Simulation summary

monoclinic SnCrRbS$_{4}$ (Pm, #6) | r2SCAN+rVV10 | minimum optical vibrational frequency: 54 cm-1
ZrNiSi (Pnma) | r2SCAN | ΔH$_{f}$: -0.94 eV/atom
monoclinic Er$_{6}$C$_{3}$Te$_{2}$ (C2/m, #12) | r2SCAN | modulus of elasticity in shear: 51 GPa | Young modulus: 127 GPa
HfSnO4 (P2/c), (111) surface | r2SCAN | surface energy per unit area: 1.39 J/m2